compound, symmetry, case, theory, remark, result
α-quartz SiO2, P3221, "C on O's site next to interstitial H, in its lowest form at each charge", r2SCAN meta-GGA, not checked against measurements, defect relaxation volume for q = 0 10.7 Å³
AlN, -, "aluminum vacancy neighboring yttrium replacing aluminum (V(Al)–Y(Al)), in the lowest form on its migration path", HSE06 hybrid DFT, a rival form or path lies close; not checked against measurements, "V_rel (q = -3, E_F = VBM) 17.2 Å³; relaxation volume in charge state -3 with the Fermi level at the conduction band minimum -3.8 Å³"
monoclinic ZrO2, P21/c, "W on Zr's site, in its lowest form at each charge", r2SCAN meta-GGA, not checked against measurements, "V_rel (q = +2, E_F = VBM) -6.6 Å³; relaxation volume in charge state +2 with the Fermi level at the conduction band minimum -6.3 Å³; change in formation energy per unit tensile biaxial strain in the (001) plane for charge state +2 with the Fermi level at the valence band maximum 155 meV/%; strain derivative of the defect formation energy under uniaxial tension along [100], charge state +2, Fermi level at the VBM 104 meV/%"
beta-Si3N4, -, "interstitial titanium atom (Ti(i)), in its lowest form at each charge", HSE06 hybrid DFT, not checked against measurements, "V_rel (q = +2, E_F = VBM) 2.8 Å³; relaxation volume in charge state +2 with the Fermi level at the conduction band minimum 7.2 Å³"